Computed values

| Formula | Space group | System | Functional | Remark | Formation energy E_f [eV] |
|---|---|---|---|---|---|
| AuMnLa2N | P4/mmm | neutral N vacancy, relative to the pure elements, supercell of 30 atoms | r²SCAN | - | 3.44 |
| RhHgF6 | R-3 | neutral Rh self-interstitial, relative to the pure elements, supercell of 32 atoms | PET-OMat-S (machine-learned potential) | - | -0.29 |
| CrTi3HfC5 | R3m | neutral C vacancy (site 5 of 5), relative to the pure elements, supercell of 40 atoms | r²SCAN | doubtful: the cells may be in different spin or electronic states, so their differences needn't come from the stated change | -1.12 |
| Al2In2NP3 | Pmm2 | neutral Al vacancy, relative to the pure elements, supercell of 32 atoms | r²SCAN | doubtful | 5.68 |
| Co4FeNb | F-43m | neutral Co vacancy, relative to the pure elements, supercell of 24 atoms | MACE-MPA-0 (machine-learned potential) | - | 1.62 |
| Ga4Mg6Ba | P-6m2 | neutral Ga vacancy (8-fold site), relative to the pure elements, supercell of 33 atoms | PET-MAD-S 1.6 (machine-learned potential) | - | 1.32 |
| W2VSi6 | C222 | neutral vanadium vacancy, relative to the pure elements, supercell of 36 atoms | PET-OMat-S (machine-learned potential) | - | 2.98 |
| Sn2In4Au3 | P-3m1 | neutral Sn self-interstitial, relative to the pure elements, supercell of 36 atoms | r²SCAN | - | 2.23 |